crystal & space group & case & functional & remark & result \\
\hline
CsPt3In5Ga & P-3m1 & (0001) surface & r²SCAN+rVV10 & - & γ_surf 0.15 J/m^2 \\
MgGa3SnP5 & P1 & - & HSE06 & - & calculated lowest direct bandgap 2.30 eV; calculated SOC-corrected band gap 2.24 eV \\
TaS2Cl2 & Fddd & - & HSE06 & - & calculated lowest direct bandgap 2.29 eV \\
SrCo7F16 & Fm-3m & - & HSE06 & the magnetic order is undecided & magnetic moment 0.12 Bohr magnetons per atom \\
CaMgTeSe & P21/m & - & r²SCAN+rVV10 & - & magnetic moment 0.00 Bohr magnetons per atom \\
LiZnSiO3(OH) & P21 & - & r²SCAN+D4 & - & volume 10.0 Å³ per atom \\
ordered CuSiAsSe0.25S0.75 & R3m & - & HSE06 & - & calculated band gap 0.89 eV \\
Pt2ThO6 & P-31m & - & HSE06 & - & calculated lowest direct bandgap 3.53 eV \\
Sr6Mg16Zn7 & Fm-3m & - & r2SCAN & - & E_f -0.12 eV/atom \\
Sc4TaN5 & Immm & (0 1 0) facet & r2SCAN & on (010), next to N and Sc & energy barrier for H2 dissociation from the molecularly adsorbed state (r²SCAN) 0.56 eV; dissociative adsorption barrier of gas-phase H2 (r2SCAN) 0.47 eV; E_ads(dissociated H2, adjacent fragments, r2SCAN) 0.29 eV; r2SCAN TS energy for H2 dissociation relative to the gas-phase molecule and clean surface 0.47 eV \\
Ta3Ga2C2 & P-3m1 & (01-12) facet & r2SCAN & - & γ_surf 1.60 J/m^2 \\
GaAl5O9 & C2/m & - & HSE06 & - & calculated band gap 5.71 eV \\
Mn(SeO3)(SeO4) & P-3 & - & r²SCAN+U+rVV10 & - & magnetic moment 0.00 Bohr magnetons per atom \\
GaGeSe & R-3m & (0001) facet & r2SCAN & - & γ_surf 0.03 J/m^2 \\
half-Heusler ZrNiSn & F-43m & - & HSE06 & - & E_f -0.80 eV/atom \\
Nb2Be17 & P6_3/mmc & - & r2SCAN & - & volume 8.9 Å³ per atom \\
Sc4TiN5 & I4/mmm & - & r2SCAN & - & bulk modulus B0 226 GPa \\
CaScHf3N5 & R3m & - & r2SCAN & - & density 9.51 g/cc; energy above the lowest-energy combination of other phases 6 meV per atom; E_coh 6.87 eV/atom; D(EF) 0.19 per eV per atom \\
Cu16RuSi7O24 & P1 & - & B3LYP & - & volume 14.1 Å³ per atom \\
NaAgScInO4 & P2_1/m & - & r2SCAN & - & density 5.60 g/cc; energy above the lowest-energy combination of other phases 27 meV per atom; E_coh 4.88 eV/atom \\
CuMnVO4 & P-1 & - & r²SCAN+U & - & magnetic moment 0.00 Bohr magnetons per atom \\
Hf2TaN3 & I4/mmm & - & r2SCAN & - & volume 11.3 Å³ per atom \\
TaRu3C & Pm-3m & compare: mixture & RPBE & - & volume calculated with the RPBE functional 13.44 Å³ per atom; RPBE formation energy -0.069 eV/atom \\
Hg2Cd3O4(OH)Cl & C2/m & - & G₀W₀@r²SCAN & - & calculated Eg^G₀W₀ 2.66 eV \\
TaGaSb & P4/nmm & - & PBEsol & - & density 11.01 g/cc; energy above the lowest-energy combination of other phases 40 meV per atom; D(EF) 0.41 per eV per atom \\
Hf5Al3C & P6_3/mcm & - & r2SCAN & - & density 10.09 g/cc; energy above the lowest-energy combination of other phases 71 meV per atom; E_coh 6.10 eV/atom; D(EF) 0.67 per eV per atom \\
Rb6Mg5Br2Cl14 & I4mm & - & evGW0 from r²SCAN & - & smallest direct gap from eigenvalue self-consistent GW0 7.98 eV \\
Li2Sn2Te3 & P-3m1 & - & r2SCAN & - & volume 29.0 Å³ per atom \\
ordered ScGa0.5Al0.5S3 & R3m & - & HSE06+D3 & - & calculated lowest direct bandgap 2.62 eV; calculated SOC-corrected band gap 2.45 eV; density 3.10 g/cc; energy above the lowest-energy combination of other phases 37 meV per atom \\
Hf2Nb3Si4 & Pnma & - & r2SCAN & - & E_f -0.85 eV/atom \\
Si15BC16 & P3m1 & - & r²SCANh & - & calculated band gap 0.00 eV \\
LiCdAl3As4 & P-43m & - & DD-RSH-CAM with spin-orbit coupling & - & calculated band gap 2.05 eV \\